Calculated properties

clean TiN(100) surface, reaction [C6H9]* + RuO4 → [C6H9]O2RuO2* at a full inhibitor layer of 1-hexyne (bound by BuCCH → C6H9* + ½ H2; 5.6 per nm²), less one molecule per cell,, in-plane cell area 1.78 nm²
functional: r²SCAN+rVV10
remark: not checked against measurements; an unconfirmed saddle; its electronic state is in doubt; other bonds change too
energy of the transition state with respect to the separated reactants: -4.82 eV

product state of O-H* + Ru(EtCp)(NC4H4) → O-Ru(EtCp)* + pyrrole on a-Al<sub>2</sub>O<sub>3</sub> at 7.2 OH nm⁻², H2 adsorbed, in-plane cell area 1.11 nm²
functional: r²SCAN+rVV10
remark: one patch of a glass that a learned potential made; the precursor's own reaction is doubtful; the reference surface relaxed to a lower form; the slab has a lower form
Δμ per cell on adsorption (positive for positive end outward): 0.03 e Å
ΔE<sub>ZPE</sub> of adsorption: 0.16 eV
harmonic-limit adsorption entropy at 250 °C, 1 bar: -125 J/(mol K)

a-SiO<sub>2</sub> (4.1 OH/nm²), tris(tert-butoxy)(hydroxy)silane adsorbed on a full inhibitor layer of (dimethylamino)trimethylsilane (bound by SiMe3(NMe2) + H* → SiC3H9* + C2H7N; 2.8 per nm²), less one molecule per cell,, 1.45 nm² periodic slab, gas held at 10 Pa
functional: transition-state theory on rev-vdW-DF2//r²SCAN+rVV10
remark: not checked against measurements; one patch of a glass that a learned potential made; the slab has a lower form; with estimated vibrations
common logarithm of the fraction of sites occupied by the intact molecule at equilibrium at 250 °C, disregarding reactions: -8.3

AlN(0001), with NH2 on three in four of the top Al atoms and NH3 on the rest, carrying the product of N-H* + MoOF4 → N-MoOF3* + HF, reaction MoOF3* + H2 → MoHOF2* + HF, 1.00 nm² cell
functional: r²SCAN+rVV10
remark: the polar slab has an unscreened field; the precursor's own reaction is doubtful; the reference surface relaxed to a lower form
Mo–H bond length of the newly formed bond in the product: 1.76 Å

amorphous HfO<sub>2</sub> (6.7 OH per nm²) with Mo(NMe2)4 chemisorbed at a surface O-H site as O-Mo(NMe2)3* after loss of one dimethylamine molecule, H2 adsorbed, in-plane cell area 1.19 nm²
functional: optB88-vdW//r²SCAN+rVV10
remark: not checked against measurements; one patch of a glass that a learned potential made; the precursor's own reaction is doubtful
adsorption energy of the intact molecule, negative when bound: -0.12 eV

disordered RuO2 layer on Ru(0001), with 3.8 OH per nm² (a model of ruthenium's native oxide), reaction MoCl5 → MoCl4* + Cl* at a full inhibitor layer of butanethiol (bound by BuSH + OH* → C4H9S* + H2O; 3.8 per nm²), less one molecule per cell,, 1.57 nm² cell
functional: optB88-vdW//r²SCAN+rVV10
remark: not checked against measurements; its electronic state is in doubt; one patch of a glass that a learned potential made; the reference layer relaxed to a lower form
reaction energy to the adsorbed products, relative to the separated reactants: -1.28 eV

bare copper(111), reaction 2 PC6H6O3* → PC6H6O2* + PC6H5O3* + HO* at a full inhibitor layer of phenylphosphonic acid (bound by PhPO3H2 → PC6H6O3* + ½ H2; 4.7 per nm²), in-plane cell area 1.48 nm²
functional: RPBE//r²SCAN+rVV10
remark: r2SCAN+rVV10 missed its lab check on layers' densities and losses; other bonds change too; the products may lie far above their lowest places
reaction energy to the adsorbed products: 2.63 eV

β-Si3N4(0001) with 6.0 OH and 6.0 NH per nm², carrying the product of O-H* + Mo(C6H6)2 → O-Mo(C6H6)(C6H6·H)*, H2 adsorbed, in-plane cell area 1.50 nm²
functional: optB88-vdW//r²SCAN+rVV10
remark: not checked against measurements; the slab has a lower form
adsorption energy of the intact molecule, negative when bound: -0.11 eV

bare ruthenium(0001), reaction [C2H3O2]* + Ru(acac)3 → acac* + [C2H3O2]Ru(acac)2* (Ru(acac)3 = tris(acetylacetonato)ruthenium) at a full inhibitor layer of acetic acid (bound by AcOH → C2H3O2* + ½ H2; 7.6 per nm²), less one molecule per cell,, 1.57 nm² periodic slab, gas held at 10 Pa
functional: transition-state theory on optB88-vdW//r²SCAN+rVV10
remark: not checked against measurements; from a constrained structure, not a true saddle; its electronic state is in doubt; with estimated vibrations
log10 of the first-order rate constant for reaction of the adsorbed species, in s⁻¹, at 250 °C: -46.3

bare Mo(110), reaction CH3O3S* + H2 → MeSO3H + H* at a full inhibitor layer of methanesulfonic acid (bound by MeSO3H → CH3SO3* + ½ H2; 5.9 per nm²), 1.54 nm² cell, gas at 10 Pa
functional: transition-state theory on rev-vdW-DF2//r²SCAN+rVV10
remark: r2SCAN+rVV10 missed its lab check on layers' densities and losses; a higher saddle may lie on the way; an unconfirmed saddle; with estimated vibrations
Arrhenius activation energy at 250 °C, relative to the adsorbed state: 1.06 eV
log10 of the first-order rate constant for reaction of the adsorbed species, in s⁻¹, at 250 °C: 4.2
log10 of the rate constant of the reverse reaction in s⁻¹ at 250 °C: 8.0
log10 γ (γ = reaction probability per collision) at 250 °C: -10.4

w-CoO(0001) with a bridging OH density of 5.7 × 10¹⁴ cm⁻² (Co native oxide model), reaction C2H5O* → C2H4O + H* at a full inhibitor layer of ethanol (bound by EtOH + OH* → C2H5O* + H2O; 5.7 per nm²), in-plane cell area 1.40 nm²
functional: transition-state theory on rev-vdW-DF2//r²SCAN+rVV10
remark: r2SCAN+rVV10 missed its lab check on layers' densities and losses; this method nearly closes the oxide's gap; with estimated vibrations
k<sub>B</sub> T² d ln k<sub>des</sub>/dT for the gaseous product at 250 °C: 0.55 eV
log10 of the desorption rate constant of the gaseous product in s⁻¹ at 250 °C: 11.7

hydroxylated monoclinic ZrO2(-111), with 4.5 bridging OH per nm², carrying the product of O-H* + MoO2Br2 → O-MoO2Br* + HBr, H2 adsorbed, 1.33 nm² cell
functional: r²SCAN+rVV10
remark: not checked against measurements
adsorption energy of the intact molecule, negative when bound: -0.19 eV

bare Pt(111), reaction Ru(acac)2(CO)2 → C12H13O6Ru* + H* (by C-H scission; Ru(acac)2(CO)2 = bis(acetylacetonato)dicarbonylruthenium), 1.67 nm² cell
functional: r²SCAN+rVV10
remark: this method missed its lab check on barriers; the adsorbed molecule has a nearly broken bond
energy barrier with respect to the adsorbed state: 0.81 eV

amorphous MoO3 with 4.1 OH per nm² (a model of molybdenum's native oxide), reaction Ru(tmm)(CO)3 → Ru(tmm)(CO)2* + CO (Ru(tmm)(CO)3 = tricarbonyl(trimethylenemethane)ruthenium) at a full inhibitor layer of butylphosphonic acid (bound by BuPO3H2 + OH* → PC4H10O3* + H2O; 3.4 per nm²), 1.46 nm² cell
functional: rev-vdW-DF2//r²SCAN+rVV10
remark: not checked against measurements; from a constrained structure, not a true saddle; one patch of a glass that a learned potential made
energy of the transition state with respect to the separated reactants: 1.90 eV
energy barrier with respect to the adsorbed state: 2.39 eV
change in transition-state energy due to the inhibitor (inhibited − uninhibited, most favorable site on each): 1.04 eV

H-terminated Si<sub>0.5</sub>Ge<sub>0.5</sub>(100)-(2×1) (one H per dimer atom), reaction Ge-H* + MoF6 → Ge-F* + MoHF5, in-plane cell area 1.22 nm²
functional: r²SCAN+rVV10
remark: this method missed its lab check on barriers; a higher saddle may lie on the way; one random arrangement of the alloy; the path was followed in a higher electronic state
energy of the transition state with respect to the separated reactants: 0.35 eV

bare W(110), reaction SiH3(NSi2H6) → SiH3* + NSi2H6* at a full inhibitor layer of aniline (bound by aniline → C6H6N* + ½ H2; 2.7 per nm²), 1.48 nm² cell, gas at 10 Pa
functional: transition-state theory on optB88-vdW//r²SCAN+rVV10
remark: not checked against measurements; an unconfirmed saddle; other bonds change too; the true top may be higher; with estimated vibrations
log10 of the first-order rate constant for reaction of the adsorbed species, in s⁻¹, at 250 °C: 6.2
log10 of the rate constant of the reverse reaction in s⁻¹ at 250 °C: 9.5
log10 of the one-way (forward) rate per site in s⁻¹ at 250 °C, with no reverse reaction: 1.0

native oxide of tungsten, modeled as amorphous WO<sub>3</sub> with 4.1 OH per nm², reaction C5H13O2Si* + H* → C3H8 + C2H6O2Si* at a full inhibitor layer of trimethoxy(propyl)silane (bound by Si(nPr)(OMe)3 + H* → SiC5H13O2* + CH4O; 2.0 per nm²), in-plane cell area 1.46 nm²
functional: transition-state theory on r²SCAN+rVV10
remark: this method missed its lab check on layers' densities and losses; a higher saddle may lie on the way; a lower path may exist; one patch of a glass that a learned potential made; with estimated vibrations
log10 of the forward Arrhenius prefactor in s⁻¹ at 250 °C: 12.2
log10 of the forward rate coefficient in s⁻¹ at 250 °C: -7.0

H-capped silicon (100)-(2×1) surface, one H on each atom of the dimers, reaction Mo(NtBu)2(NMe2)2 → MoC12H30N4(H)* (in which the surface's Si-H bond parts, with what it took from the surface in brackets; Mo(NtBu)2(NMe2)2 = bis(tert-butylimido)bis(dimethylamido)molybdenum), 2.36 nm² periodic slab, gas held at 10 Pa
functional: transition-state theory on HSE06-D3(BJ)//r²SCAN+rVV10
remark: r2SCAN+rVV10 missed its lab check on sticking probabilities; from a constrained structure, not a true saddle; other bonds change too; the product can fall back, so it assumes a further step that takes 1 s; with estimated vibrations
log10 of the net rate per site in s⁻¹ at 150 °C, ignoring competing reactions: -8.0
log10 of the net rate per site in s⁻¹ at 250 °C, ignoring competing reactions: -9.4
log10 of the net rate per site in s⁻¹ at 350 °C, ignoring competing reactions: -10.4
log10 of the net rate per site in s⁻¹ at 450 °C, ignoring competing reactions: -11.0

SiC (4H polytype, (0001) surface, one H bound to each top Si), reaction Si-H* + Ru(dmbd)(CO)3 → Si-Ru(CO)3(dmbd·H)* (Ru(dmbd)(CO)3 = tricarbonyl(2,3-dimethylbutadiene)ruthenium), in-plane cell area 0.98 nm²
functional: r²SCAN+rVV10
remark: this method missed its lab check on barriers; on the hexagonally stacked one of this polytype's two terraces
energy barrier with respect to the adsorbed state: 2.32 eV
energy of the transition state with respect to the separated reactants: 1.88 eV

bare (100)-oriented Si substrate with p(2×2)-ordered buckled dimers vs. an a-HfO<sub>2</sub> substrate with 6.7 surface OH groups/nm², initial uptake of Si2H6 with no inhibitor, 10 Pa precursor partial pressure
functional: transition-state theory on rev-vdW-DF2//r²SCAN+rVV10 (no better than guessing on published processes)
remark: this method missed its lab check on sticking probabilities; first steps on ideal surfaces, not a film's selectivity; one patch of a glass that a learned potential made; the limits are for a further step that takes 1 s or no time; this approach missed its lab check on selectivity
lower bound on log10 of the ratio of the uptake rate on bare Si to that on HfO<sub>2</sub> at 500 °C: 2.2
lower bound on log10 of the ratio of the uptake rate on bare Si to that on HfO<sub>2</sub> at 600 °C: 2.2
upper bound of log₁₀ of the uptake rate on bare silicon relative to HfO<sub>2</sub> at 500 °C: 4.3
upper bound of log₁₀ of the uptake rate on bare silicon relative to HfO<sub>2</sub> at 600 °C: 3.8